Q: What does r2SCAN meta-GGA give for Ag at the Σ5 (001) twist grain boundary in fcc Ir (substituting for Ir, 1.35 solute atoms per nm²)?
A: The nearest-neighbour Ag–Ir spacing (minimum) is 2.79 Å, the q_Bader(Ag solute) is 0.22 e and the segregation-induced normal expansion of the grain boundary, relative to the undecorated boundary is 0.02 Å.

Q: What does r2SCAN meta-GGA give for asymmetric CSL grain boundary in bcc W (Σ = 27, 35.4°, (1 -4 1)/(-11 -4 5)) with an O interstitial (MLIP stability rank 80/88 (rank 1 most stable), solute coverage 0.78 atoms/nm²) (remark: it moved off that site as it relaxed)?
A: The nearest-neighbour O–W spacing (minimum) is 2.03 Å, the q_Bader(O solute) is -1.29 e and the volume of the O solute's Voronoi cell is 11.2 Å3.

Task: estimate the GGA-PBEsol result for the band of the O-H stretch of weakly hydrogen-bonded OH bonded to Si (one mode per cell) at the reacting site before the step Ta-O-H* + HfCl4 → Ta-O-HfCl3* + HCl (earlier: TaCl5 binds at O-H and loses Cl as HCl, then H2O replaces the grafted group's Cl with OH, releasing HCl (four times)) on hydroxylated α-cristobalite SiO2(101) (single silanols, 4.9 OH/nm²) (cell area 1.6 nm²) (remark: not checked against measurements; rough, from few k-points).
Answer: in-plane IR intensity per cell (x + y) 560 km/mol

Q: What does r²SCAN+rVV10 give for cluster of 4 Sb atoms on Cu(100) (lowest-energy structure found, unreacted with the surface) (remark: this method missed its lab check)?
A: The binding energy per atom relative to isolated adatoms (positive = bound) is 0.03 eV, the reaction energy for cluster(N) → cluster(N−1) + isolated adatom, all adsorbed is 0.07 eV, the per-atom atomisation energy of the adsorbed cluster into gas-phase atoms, leaving the clean slab is 3.85 eV and the fragmentation energy into adsorbed clusters of 2 and 2 atoms is -0.13 eV.

Task: estimate the B3LYP-D4/C-PCM result for the first transition state in the aqueous cleavage of the Si-N bond of Si(NHSiH3)2(OH)-NHSiH3 (a cluster model of silicon nitride) by F⁻ with NH4⁺ (3 further explicit waters, etchant at 1 mol/L, its parts already together, associative path; at this point: Si-F forms).
Answer: abs(ν_imag) 124 cm^-1, length of the forming Si–F bond 2.172 Å and angle between the incoming and leaving groups at the reaction center 83 degrees

Q: What does PBEsol on r²SCAN geometries give for Be on Ni's site in Ni3Si (space group Pm-3m) (remark: not checked against measurements)?
A: The solution energy of Be relative to bulk Be and bulk Ni is -0.23 eV.

Task: estimate the optB88-vdW//rev-vdW-DF2 result for surface reaction SiH3N(CH3)2* → N(CH3)2* + SiH3* over Si-terminated tetragonal MoSi2(112) pre-covered by 1.8 adsorbed C6H6 per square nanometre (surface cell area 1.65 nm²) (remark: the same calculation in rev-vdW-DF2 missed its lab check on clean surfaces' barriers; the barrier may be too high, as the path starts above the reactants' lowest state; the surface itself rearranges; any barrier to entering the layer is left out).
Answer: energy of the activated complex relative to the reactant in the gas phase 0.29 eV

Q: What does DFT-LDA give for HfO2 in the orthorhombic Pbcn structure (+3% biaxial strain relative to the polar phase's (101) plane, lowest-energy orientation for this phase) (remark: not checked against measurements)?
A: The smallest pseudocubic lattice constant is 4.893 Å, the median of the three pseudocubic lattice parameters is 5.127 Å and the longest pseudocubic axis is 5.617 Å.